Calculated properties

We ran rev-vdW-DF2//r2SCAN+rVV10 on MeCHO adsorbed on α-cristobalite SiO2(101) with 4.9 single silanols per nm² (coverage 0.61 per nm², reacted: C2H5O2 (with OH from the surface, on Si)) (remark: the same calculation in r2SCAN+rVV10 missed its lab check; other products may be lower) and found that its reactive adsorption energy from the gas (negative if exothermic) is -0.81 eV.

We ran r2SCAN on a Zn atom (bonded to 4 O at 1.94 to 2.00 Å) in amorphous InGaZnO4 of low density (5.24 g/cm³) (defect-free, quenched sample 7) (remark: such values missed their lab check; a learned potential made the glass) and found that its electric quadrupole interaction constant C_Q(⁶⁷Zn) is -10.0 MHz and its quadrupole asymmetry parameter η is 0.65.

We ran one-shot HSE06 on r2SCAN+rVV10 orbitals and geometries on a vacuum-separated HfO₂ (110) slab containing 8 cation layers and constructed from the monoclinic structure (space group P21/c) (3 O_ads (peroxide)/38 Å² on each face) (remark: not checked against measurements; the k-mesh can miss a band edge) and found that its E_vac − E_VBM averaged over both surfaces is 7.92 eV, its electron affinity χ (two-surface average) is 2.79 eV and its calculated energy band gap (counting any surface states) is 5.1 eV.

When the P-doped (11-23)[1-100] symmetric tilt GB in hcp Ru (Ru-site substitution, d = 1.7 Å from the GB plane, GB area per solute 0.83 nm²) is calculated with r2SCAN (remark: this method missed its lab check), the E_seg relative to a substitutional site in bulk Ru (negative if bound) is -1.35 eV.